DFT results

r2SCAN+rVV10 gives the reaction Hf(SCH3)* + F* + CH3SH(g) → Hf(SCH3)2* + HF(g) at a top Hf atom (originally bonded to 6 F; already out on the surface, 6.3 Å from its lattice site) on fluorinated monoclinic HfO2(-111), with 18.3 F per nm² (in a rebuilt form of the surface, 1.31 nm² cell) (remark: not checked against measurements; includes a rearrangement of the surface; the surface has many rebuilt forms, and lower ones may exist; the surface is metastable, as it has a lower form) an energy of reaction for ligand uptake of 0.01 eV.